First-principles data

Q: What does binary-encounter-Bethe (BEB) theory on Hartree-Fock orbitals with an ωB97M-V threshold give for gaseous SiH2Me2 (name: dimethylsilane) (remark: not checked against measurements)?
A: The electron-impact ionisation rate coefficient for Maxwellian electrons at kT = 2 eV is 1.5e-16 m³/s, the electron-impact ionisation rate coefficient for Maxwellian electrons at kT = 3 eV is 1.5e-15 m³/s, the electron-impact ionisation rate coefficient for Maxwellian electrons at kT = 5 eV is 1.2e-14 m³/s and the electron-impact ionisation rate coefficient for Maxwellian electrons at kT = 10 eV is 6.6e-14 m³/s.

Q: What does transition-state theory on rev-vdW-DF2//r2SCAN+rVV10 give for the reaction O-[C6H11]* + HfCl4 → O-HfCl3* + [C6H11]Cl at a full inhibitor layer of 3-hexyne (bound by hexyne + H* → C6H11*; 2.7 per nm²), less one molecule per cell, on amorphous TiO₂ surface bearing 4.1 OH groups per nm² (surface cell area 1.46 nm², p = 10 Pa) (remark: not checked against measurements; from a constrained structure, not a true saddle; one patch of a glass that a learned potential made; the separated products may be too high; with estimated vibrations)?
A: The common logarithm of the net per-site reaction rate in s⁻¹ at 150 °C, competition from other reactions ignored is -12.1, the common logarithm of the net per-site reaction rate in s⁻¹ at 250 °C, competition from other reactions ignored is -7.3 and the common logarithm of the net per-site reaction rate in s⁻¹ at 350 °C, competition from other reactions ignored is -4.0.